ordered Ba0.75Sr0.25O in R-3m by r2SCAN meta-GGA -> formation enthalpy -2.80 eV per atom
CaCoO(AsO4) in C2/c by r2SCAN meta-GGA -> formation enthalpy -1.95 eV per atom
Zn11SnTe8Se4 in P1 by HSE06 hybrid DFT -> calculated VBM–CBM gap 1.46 eV
In2HfI6 in P2_1/c by r²SCAN+rVV10 -> volume 38.9 Å³/atom
Sc2O in P4_2/mnm by r2SCAN meta-GGA -> volume 15.3 Å³/atom
PmAlO3 in Pnma, interstitial H by BEEF-vdW (remark: 4f moments left out) -> binding energy (BE) of one additional H atom -3.68 eV, relaxation volume of one H interstitial 5.2 Å^3, change in total magnetic moment of the cell on adding one H atom 1 Bohr magnetons
Ta5WCrC5 in Cm, (4 0 1) slab by r2SCAN meta-GGA -> E_surf 2.09 J m-2
Y5Ta2N5 in I4/mmm by r2SCAN meta-GGA -> shear elastic modulus 106 GPa, elastic modulus (E) 262 GPa